HfNb3Ti2N6 [P3m1], on the lattice of HfNb3V2N6; HSE; density of states within about 0.4 eV of the Fermi level: 0.242 states/eV per atom
ZnMgKBO3Br2 [R3, #146]; HSE; volume: 23.2 Å³ per atom
ordered Cd0.8Zn0.2S0.6Te0.4 [R3m, #160]; LDA; energy of formation: -0.51 eV per atom
NbTiN2 [Pmm2, #25]; HSE; density of states within about 0.2 eV of the Fermi level: 0.440 states/eV per atom; mean Fermi velocity: 3.522 10⁵ m/s
NiAs-type BaO [P6_3/mmc, #194], uniaxially strained by +1.2% along [1-100]; GGA-PBEsol; static permittivity: 26.9 [lab value: unstrained BaO (Fm-3m): static permittivity = 34 (298 K)]
InCuZnZr [F-43m, #216]; GGA-PBEsol; elastic constant C44: 52.02 GPa; Drude plasma energy (mean over directions): 3.938 eV; resistivity times mean free path, ρλ (mean over directions): 18.10 10⁻¹⁶ Ω m²; Poisson's ratio (Hill average): 0.349; longitudinal speed of sound in a polycrystal: 4.498 km/s; transverse speed of sound in a polycrystal: 2.167 km/s
AlIrFeTa [F-43m, #216]; r²SCAN; energy of formation: -0.59 eV per atom
RbH2I [Pmmn, #59], in the unit cell of CsH2I; rVV10 (remark: without LO-TO splitting); top optical phonon: 4205 cm⁻¹